The 24 In atoms in amorphous In-Ga-Zn oxide (In:Ga:Zn = 2:1:3) (defect-free, quenched sample 3) was studied in r2SCAN (remark: not checked against measurements; a learned potential made the glass), where its average initial-state In 1s binding energy shift of the 8 atoms coordinated by 5 O, relative to the average over all In atoms equals 0.08 eV and its average initial-state In 1s binding energy shift of the 14 atoms coordinated by 6 O, relative to the average over all In atoms equals -0.07 eV.